First-principles data

When an individual Bi atom on the (110) surface of Rh is calculated with GGA-PBEsol, the energy change upon incorporation by exchange with a surface atom is 1.027 eV.
We ran r2SCAN+rVV10 on a loss peak (mostly the symmetric N-H stretch of NH2 bonded to two Hf) in the infrared difference spectrum (after less before, reacting groups only, field normal to the surface, 20 cm-1 line width) of the step N-H* + HfCl4 → N-HfCl3* + HCl on aminated monoclinic HfO2(001) with 3.8 bridging NH2 and 3.8 bridging OH per nm² (1.1 nm² supercell) (remark: such values missed their lab check in r2SCAN+rVV10; the product may have lower forms) and found that its harmonic vibrational frequency is 3474 cm⁻¹.
We ran B3LYP-D4/C-PCM on the second transition state in the aqueous cleavage of the Si-O bond of Si(CH3)2-O in the ring Si(CH3)2O(SiH2O) (a cluster model of a low-k organosilicate) by HF (3 further explicit waters, etchant at 1 mol/L, associative path; at this point: Si-O breaks) (remark: a structure keeps a stray imaginary mode) and found that its interatomic distance r(Si-O) for the bond to the departing group is 2.216 Å and its imag. freq. (abs. value) is 145 cm⁻¹.
When an O vacancy in the near-interface region of the SiO2/4H-SiC stack with polar interfaces, model 3 (0.7 Å into the amorphous SiO2 from interface 1, the Si face, (0001), of 4H-SiC against SiO2, total charge 0, reaction: among the atoms of Si-Si + H2, a step that breaks H-H and forms Si-H and Si-H) is calculated with RPBE + transition-state theory with a kT/h prefactor (remark: one path at one site in one model; a more direct path may be much lower; not checked against measurements), the lg(kf/s⁻¹), ZPE-corrected, at 125 °C is -5.8, the lg(kf/s⁻¹), ZPE-corrected, at 400 °C is 2.1, the log10 k_−1 (k_−1 in s⁻¹, reverse step, ZPE-corrected) at 125 °C is -22.3 and the log10 k_−1 (k_−1 in s⁻¹, reverse step, ZPE-corrected) at 400 °C is -7.7.
We ran harmonic transition-state theory on r2SCAN+rVV10//rev-vdW-DF2 on SiH3N(CH3)2(ads) → N(CH3)2(ads) + SiH3(ads) on NbSi2(10-12) (Si termination, Si precoverage 13.7 nm⁻²) (1.53 nm² surface supercell) (remark: the same calculation in rev-vdW-DF2 missed its lab check on clean surfaces' barriers; the surface itself rearranges; the layer has a lower arrangement that the search missed) and found that its log₁₀ of the forward rate constant kf (s⁻¹) at 200 °C is 6.8, its log₁₀ of the forward rate constant kf (s⁻¹) at 300 °C is 7.8 and its log₁₀ of the forward rate constant kf (s⁻¹) at 400 °C is 8.5.
We ran HSE06 on r2SCAN geometries on an O atom (bonded to 2 In and 2 Zn at 2.02 to 2.17 Å) in amorphous InZnO_x (In/Zn = 1/1) (pristine, quenched model 5) (remark: such values missed their lab check; a learned potential made the glass) and found that its ¹⁷O quadrupole coupling constant (C_Q) is 2.21 MHz.
When the etch step (*O)SiF(CH3)2 + HF(g) + NH3(g) → *OH + NH3(g) + SiF2(CH3)2(g) (HF breaking the last Si-O back bond, with NH3 as the proton's relay) on (101)-oriented α-cristobalite SiO2 with 4.9 single surface silanol groups per square nanometer (1.63 nm² supercell) is calculated with r2SCAN+rVV10 (remark: this method missed its lab check on barriers; a barrierless path may exist; a higher saddle may lie on the way), the E(TS) − E(separated reactants) is -0.89 eV and the reverse activation energy relative to the adsorbed products is 0.35 eV.
We ran r2SCAN+rVV10//rev-vdW-DF2 on HCHO on Cp-precovered Ru(0001) (1.9 Cp/nm²) (1.59 nm² surface supercell) (remark: the same calculation in rev-vdW-DF2 missed its lab check on clean surfaces) and found that its adsorbate binding energy (negative = attractive) is -1.72 eV.
When vacancy-mediated platinum diffusion in Ni3Si (trinickel silicide) [Pm-3m, #221] (substitutional on the Ni site, paired with V_Ni) is calculated with r²SCAN, the q_Bader(Pt) at the transition state is -1.02 e, the magnetic moment of Pt at the transition state is 0.03 μ_B, the defect relaxation volume in the saddle-point configuration is 5.1 Å^3, the shortest Pt–Ni separation in the transition-state geometry is 2.50 Å and the shortest Pt–Si separation in the transition-state geometry is 2.50 Å.
We ran LAK on r2SCAN geometries on an In atom (bonded to 5 O; to 6 O without the defect; 2.27 Å from the defect) at an O vacancy (charge +2; the missing O was bonded to 2 In and 1 Ga; nearest metals In at 1.9 Å, In at 2.3 Å, Ga at 2.6 Å, Ga at 3.1 Å and In at 3.2 Å) in amorphous InGaO_x (In/Ga = 1/1) (remark: such values missed their lab check, which had only other elements; a learned potential made the glass) and found that its ¹¹⁵In nuclear quadrupole coupling constant (C_Q) is -290 MHz.
We ran r²SCAN on W_Ga + H near the interface of amorphous SiO2 on amorphous InGaZnO4 (0.3 Å into the a-InGaZnO4 from interface 1) (remark: one site in one model; one charge is only metastable; the glass itself may hold the carrier; the passivant doesn't stay bonded at the defect; its depth differs with its charge; not checked against measurements) and found that its defect level (+3/+2) above EV of a-InGaZnO4 is 1.66 eV.
We ran PBEsol on rescaled r2SCAN geometries on O trapped at a vacancy of Nb in Nb4N3 [I4/mmm] (the lowest of the inequivalent Nb sites, O next to 5 Nb, host N displaced off the lattice sites, including the vacancy's formation, O taken from H2O with release of H2, removed Nb referred to the pure element) (remark: not checked against measurements) and found that its dissolution energy neglecting zero-point vibrations is 0.62 eV and its dissolution energy with r2SCAN zero-point correction is 0.39 eV.
When Pd-for-Zr substitution in amorphous Cu50Zr50 (sample mean, one value per site) is calculated with PBEsol on r2SCAN geometries (remark: not checked against measurements; a learned potential made the glass; only 1 site gave a value), the ΔE_sub, reference: bulk Pd, bulk Zr is -0.58 eV.
When the removal of one surface atom as HfF(g) on F-covered HfN(100) at a coverage of 7.4 F atoms/nm², starting from the clean surface (surface unit cell of 0.81 nm²) is calculated with r2SCAN+rVV10 (remark: not checked against measurements; an upper bound; r2SCAN+rVV10's magnetism here may be an artefact), the removal energy at the easiest site found, with any ligands taken from the surface is 7.33 eV.
When an O atom (bonded to 3 Al at 1.77 to 1.79 Å; 1.7 Å from the defect's centre; 3.7 Å into the amorphous Al2O3 from the interface) at an O vacancy with added H (charge +3; 3.7 Å into the amorphous Al2O3 from the interface) in a stack of amorphous Al2O3 on amorphous InGaZn4O7 is calculated with HSE06 ΔSCF (remark: atoms' shifts narrowly missed their lab check; one small model of the interface; includes a wider rearrangement of the stack; atoms move off their sites; the passivant doesn't stay bonded at the defect; a lower structure may be missing), the O 1s binding energy shift relative to the average inside the defect-free amorphous Al2O3 is 1.64 eV.
When a substrate-free Hf0.5Zr0.5O2 film with a thickness of 6 cation layers, cut parallel to the (010) plane of the polar Pca21 crystal (polar axis c, Hf and Zr in alternate planes, 2×1 cell, bare, doped with 1 Si for Hf per 53 Å² cell, dopants in the outermost cation layer) is calculated with PBEsol on r2SCAN+rVV10 geometries (remark: the same calculation in r2SCAN+rVV10 missed its lab check), the Si segregation energy relative to the slab centre (negative if favourable) is -0.914 eV per Si.
We ran HSE on a defect pair of an oxygen monovacancy and a substitutional germanium impurity at the aluminum site in alpha-alumina (N↑ − N↓ equivalent to 0 μB at q = +1 and 1 μB at q = 0) and found that its transition level ε(+1/0) measured from the VBM is 5.71 eV and its transition level ε(+1/0) measured down from the CBM is 2.40 eV.
We ran rev-vdW-DF2 on the formation of AlCl2* and Cl* from AlCl3* on the Al/Ir-terminated IrAl(110) slab with PF3 preadsorbed at a surface density of 2.9 nm⁻² (1.02 nm² surface supercell) (remark: this method missed its lab check on clean surfaces' barriers; the clean surface's value is doubtful) and found that its coverage-induced shift of the transition-state energy from its clean-surface value, both relative to the gas phase is 0.09 eV.
When a polar Pca2_1 Hf0.5Zr0.5O2(001) slab between the O faces of two RuO2(100) electrodes shorted together (8 cation planes thick, ordered alloy, rutile RuO2 strained to fit the film, abrupt single-domain model, polarization counted from cubic fluorite, with 1/2 H added for each outermost cation at its top interface, polarized toward the top interface) is calculated with RPBE on r2SCAN+rVV10 geometries (remark: not checked against measurements; an electrode reconstructed; sensitive to spin; sensitive to spin in the reference capacitor; the reference film became distorted at an interface), the change in the top electron barrier on going from the stoichiometric to the off-stoichiometric interface is 0.10 eV.
We ran r²SCAN on C on N's site next to Ge on Si's site in β-Si3N4 [P63/m] (in its lowest form at each charge) (remark: not checked against measurements) and found that its lowest of the three principal elastic dipole components, charge -1, Fermi level pinned to the VBM (positive = lattice dilation) is 6.5 eV, its middle principal elastic dipole moment at charge -1, Fermi level at VBM (sign convention: positive expands the crystal) is 14.6 eV and its largest principal value of the elastic dipole tensor in charge state -1 with the Fermi level at the VBM (positive for lattice expansion) is 15.9 eV.
When argon interstitial migration in zinc-blende boron nitride (path: the lowest for long-range travel, charge 0) is calculated with r²SCAN (remark: not checked against measurements), the migration barrier is 1.13 eV.
When a 5-atom Mn cluster on monolayer MoSe2 (unreacted with the surface) is calculated with rev-vdW-DF2 (remark: the same calculation in r2SCAN+rVV10 missed its lab check; rests on an intact structure that is metastable against reacting with the surface; the program warned about an electronic state; its magnetic state differs between methods), the energy of the non-flat (heaped or upright) geometry referenced to the flat-lying geometry is -0.96 eV.
We ran rev-vdW-DF2 on an ordered monolayer of the phosphonic acid C11H25O4P (R-PO(OH)2 → RPO3H* + ½ H2, R = 11-hydroxyundecyl) on clean tantalum (110) surface (coverage 3.72 molecules nm⁻², 2 per surface cell) (remark: this kind of calculation missed its lab check; such changes were mostly too negative) and found that its Φ_coated − Φ_uncoated is -2.33 eV.
When aqueous cleavage of the Si-P bond in SiF3-PH2 (cluster model of phosphorus-doped silicon) by HF2⁻ (associative pathway, 3 additional explicit waters, etchant concentration 1 mol/L) is calculated with LC-ωPBE-D3(BJ)/SMD//B3LYP-D4 (remark: this method missed its lab check), the ΔG(separated reactants → product complex) at 25 °C is -114.1 kJ/mol.
We ran HSE06 on r2SCAN geometries on an O atom (bonded to 2 In and 2 Zn; 2.63 Å from the defect) at an O vacancy holding two H (charge +2; as one H on metal and a hydroxyl; the missing O was bonded to 2 In and 2 Zn; nearest metals In at 2.1 Å, In at 2.1 Å, Zn at 2.2 Å, Zn at 2.5 Å and Ga at 3.4 Å) in non-crystalline InGaZnO4 formed by cooling at 3 kelvin per picosecond (remark: such values missed their lab check; a learned potential made the glass; the sign means little, as η is near 1) and found that its ¹⁷O quadrupole coupling constant (C_Q) is 1.61 MHz.
We ran r2SCAN ΔSCF on r2SCAN+rVV10 geometries on a Si atom (in Cl5Si2; bonded to 2 Cl and Si, and to O of the surface) of the adsorbed product of the step O-H* + Si2Cl6 → O-Si(SiCl3)Cl2* + HCl (SiCl3 = trichlorosilyl) on AlN(10-10) with one OH on each surface Al atom and one H on each surface N atom (surface coverage 1.08 nm⁻²) (remark: not checked against measurements; the surface is metastable, as it has a lower form; the product may have lower forms) and found that its Si 2p3/2 binding energy shift relative to Si bonded to 3 Cl and Si in gas-phase Si2Cl6 is -1.74 eV, its Si 2p3/2 chemical shift in the initial-state approximation, referenced to silicon bonded to 3 Cl and one Si in the free Si2Cl6 molecule is -0.92 eV and its Si 2p3/2 BE shift due to final-state effects (ref. Si bound to 3 Cl and Si in Si2Cl6 vapour) is -0.82 eV.
When CO2 adsorbed on bare θ-TaN(0001), ending in Ta (coverage 1.12 per nm², intact) is calculated with rev-vdW-DF2 (remark: the surface is metastable, as it has a lower form; at best metastable, as a reacted form is lower in r2SCAN+rVV10), the closest bonding distance of adsorbate O to surface Ta is 2.03 Å.
We ran transition-state theory with Eckart tunneling on r2SCAN-D4//ωB97X-D3(BJ) on the gas-phase silylation Ni(CH2CHCH2)Cp + SiHCl3 → Ni(SiCl3)Cp + CH3CHCH2 (remark: not checked against measurements; part of the path wasn't followed, so the barrier may be higher; needs a change of spin, so may be far slower) and found that its base-10 logarithm of the bimolecular rate constant in cm³ molecule⁻¹ s⁻¹ for the singlet path at 100 °C in the high-pressure limit is -20.0, its base-10 logarithm of the bimolecular rate constant in cm³ molecule⁻¹ s⁻¹ for the singlet path at 200 °C in the high-pressure limit is -18.9, its base-10 logarithm of the bimolecular rate constant in cm³ molecule⁻¹ s⁻¹ for the singlet path at 300 °C in the high-pressure limit is -18.1 and its base-10 logarithm of the bimolecular rate constant in cm³ molecule⁻¹ s⁻¹ for the singlet path at 400 °C in the high-pressure limit is -17.6.
We ran r2SCAN+rVV10 on a surface Ir atom (bonded to 9 Ir, and to N of the adsorbate; 0.1 Å above the adsorbate-free surface's top heavy atom) beside intact adsorbed HNEtMe on bare Ir(111) surface (surface coverage 0.98 nm⁻²) and found that its minimum bond distance r_min(Ir–Ir) is 2.73 Å, its longest Ir–Ir bond length is 2.75 Å and its Ir–N(ads) bond length is 2.19 Å.
We ran r²SCAN on P replacing Ru at the coincidence interface of RuAl(110) with O-terminated α-quartz SiO2(0001) (solute on an Ru site 2.4 Å from the interface, one per 1.26 nm², 10:6 cell match, 0° rotation, SiO2 strain 1.1% and -1%) (remark: not checked against measurements; an idealized interface, with no sites tried inside the SiO2; the partner has distorted; may not be fully relaxed; the host has moments that may be an artifact; the interface was relaxed in a higher electronic state) and found that its bulk-to-segregation-site energy difference for the solute, substitutional in bulk RuAl as reference (negative = exothermic segregation) is -3.39 eV.
We ran RPBE on ZnS (zinc sulfide) [P6_3mc, #186] (wurtzite phase, under uniaxial tensile stress in the [2-1-10] direction) (remark: the same calculation in r2SCAN missed its lab check) and found that its tensile σ_ideal (first true-stress peak) is 9.19 GPa.
We ran r²SCAN on an Ni atom inserted into amorphous GeS2 (q = +1, ensemble mean over amorphous models, lowest-energy site in each) (remark: a learned potential made the glass; the guest binds to a flaw of the glass in some cells; charge or spin leaves the guest in some cells) and found that its Ni Bader charge is 0.71 e and its total magnetization is 1 μ_B.